Calculations on Cd₂BaS₃ (No. 71) with DFT (LDA) yield an energy of formation of -1.08 eV per atom.
Calculations on Cd₃SSe₂ (No. 36) with SOGGA11 yield an energy of formation of -0.60 eV per atom.
With DFT-PBEsol, we obtain for Sn₂Al₃RhY₃ (No. 189) an energy of formation of -0.81 eV per atom.
Calculations on AlInPBi (No. 25) with DFT (LDA) yield an energy of formation of -0.08 eV per atom.
With PET-OMAD-S (machine-learned potential), we obtain for GaSrAs (No. 156) an energy of formation of -0.71 eV per atom.
Calculations on Cu₃WMg₂ (No. 123) with DFT-HSE06 (remark: doubtful: it includes the strain energy of another functional's geometry) yield an energy of formation of 0.17 eV per atom.
Calculations on Pd₅TiP (No. 123) with TPSS (remark: doubtful: it includes the strain energy of another functional's geometry) yield an energy of formation of -0.57 eV per atom.
Calculations on InGa3Al2As6 (Pmm2) with DFT (LDA) yield an energy of formation of -0.34 eV per atom.
Calculations on TiMoZrTe₆ (No. 146) with r2SCAN+rVV10 yield an energy of formation of -0.66 eV per atom.
Calculations on CuTl₂SbS₄ (No. 121) with PET-OMAD-S (machine-learned potential) yield an energy of formation of -0.15 eV per atom.
With DFT-r2SCAN, we obtain for AgMo₄ (No. 87) an energy of formation of 0.39 eV per atom.
With TM, we obtain for Hf₂ZrSSe₅ (No. 156) (remark: doubtful: it includes the strain energy of another functional's geometry) an energy of formation of -1.43 eV per atom.
With DFT-HSE06, we obtain for Ru₃WMo₄ (No. 139) (remark: doubtful: it includes the strain energy of another functional's geometry) an energy of formation of 0.29 eV per atom.
With DFT (LDA), we obtain for NiB₄ (No. 166) an energy of formation of -0.07 eV per atom.
With r2SCAN+rVV10, we obtain for Nb₂Ta₂C₃ (No. 160) an energy of formation of -0.68 eV per atom.
With rSCAN, we obtain for RbMgTlF4 (I4mm) (remark: doubtful: it includes the strain energy of another functional's geometry) an energy of formation of -3.05 eV per atom.